DFT results

CaLaZn10 (Pmmm) | DFT-r2SCAN | heat of formation: -0.31 eV per atom
Sc2NiIn8 (P4/mmm) | DFT-r2SCAN | heat of formation: -0.34 eV per atom
BaCaSn (Pnma) | optB86b-vdW | heat of formation: -0.75 eV per atom
Cu6CrO8 (Fm-3m) | r²SCAN+U | heat of formation: -0.95 eV per atom